Calculated properties

1. hydroxylated h-La2O3(0001) with 10.0 OH nm⁻², Cl atom (in Cl3Zr; bonded to Zr, and to La of the surface; accepting 2 H bonds from O; one of 2 alike) of the adsorbed product of the step O-H* + ZrCl4 → O-ZrCl3* + HCl, adsorbed at a surface density of 0.83 × 10¹⁴ per cm²: r2SCAN on r2SCAN+rVV10 geometries (remark: one of several forms of this termination; the surface is metastable, as it has a lower form; the product may have lower forms; a little less sure, as it converged slowly) q_Bader(Cl) with the core hole (hole charge included) 0.03 e, change in adsorbate Bader electron population from the ground state to the core-hole state (overestimates electron transfer) 0.21
2. bare β-Si3N4(0001), Cl atom (in Cl4Si2; bonded to Si) of reacted Si2Cl6 (split into Cl4Si2 (on N and Si) and 2 × Cl (on Si)), coverage 0.67 per nm²: r2SCAN on r2SCAN+rVV10 geometries (remark: the surface is metastable, as it has a lower form; other products may be lower) ground-state partial charge on Cl from Bader analysis -0.71 e, q_Bader(Cl) with the core hole (hole charge included) 0.02 e, change in adsorbate Bader electron population from the ground state to the core-hole state (overestimates electron transfer) 0.28
3. fluorinated (001)-oriented m-HfO2 slab with 7.6 bridge-bonded F atoms per nm², Cl atom (bonded to Cl) of intact adsorbed Cl2, adsorbed at a surface density of 0.95 × 10¹⁴ per cm²: r2SCAN on r2SCAN+rVV10 geometries (remark: one of several forms of this termination; the surface is metastable, as it has a lower form; less sure, as electrons probably drifted into a level that the hole pulls down) q_Bader(Cl) with the core hole (hole charge included) 0.39 e, change in adsorbate Bader electron population from the ground state to the core-hole state (overestimates electron transfer) 0.42
4. bare W(110), Cl atom (bonded to Ta, and to W of the surface; one of 2 alike) of intact adsorbed TaCl5, coverage 0.88 per nm²: r2SCAN on r2SCAN+rVV10 geometries (remark: partly dissociated, with a bond stretched by over 18%; at best metastable, as a reacted form is lower) ground-state partial charge on Cl from Bader analysis -0.60 e, q_Bader(Cl) with the core hole (hole charge included) -0.06 e, change in adsorbate Bader electron population from the ground state to the core-hole state (overestimates electron transfer) 0.69
5. clean (111) surface of iridium, Cl atom (bonded to W) of intact adsorbed WCl5, adsorbed at a surface density of 0.98 × 10¹⁴ per cm²: r2SCAN on r2SCAN+rVV10 geometries (remark: a charge-transfer final state, so the main line may lie higher) q_Bader(Cl) with the core hole (hole charge included) 0.04 e, change in adsorbate Bader electron population from the ground state to the core-hole state (overestimates electron transfer) 0.89
6. zinc-blende ZnS in No. 216, chlorine-on-sulfur substitution paired with a zinc-site vacancy (Cl_{S}–V_{Zn}), charge -1, atom: Cl with 3 Zn at 2.44 Å, part of the defect: DFT (r2SCAN) ground-state q_Bader(Cl) -0.62 e
7. bare GaN(10-10), Cl atom (bonded to Hf, and to Ga of the surface; one of 4 alike) of intact adsorbed HfCl4, coverage 1.01 per nm²: r2SCAN on r2SCAN+rVV10 geometries ground-state partial charge on Cl from Bader analysis -0.65 e, q_Bader(Cl) with the core hole (hole charge included) 0.03 e, change in adsorbate Bader electron population from the ground state to the core-hole state (overestimates electron transfer) 0.27, spread of initial-state Cl 2p3/2 binding-energy shifts over like sites (maximum minus minimum) 0.17 eV
8. clean α-Al2O3(0001) slab, Cl atom (bonded to W, and to Al of the surface; one of 2 alike) of intact adsorbed WOCl4, adsorbed at a surface density of 0.73 × 10¹⁴ per cm²: r2SCAN on r2SCAN+rVV10 geometries (remark: partly dissociated, with a bond stretched by over 18%; at best metastable, as a reacted form is lower; a bond of the surface opens) ground-state partial charge on Cl from Bader analysis -0.75 e, q_Bader(Cl) with the core hole (hole charge included) 0.01 e, change in adsorbate Bader electron population from the ground state to the core-hole state (overestimates electron transfer) 0.14, spread of initial-state Cl 2p3/2 binding-energy shifts over like sites (maximum minus minimum) 0.26 eV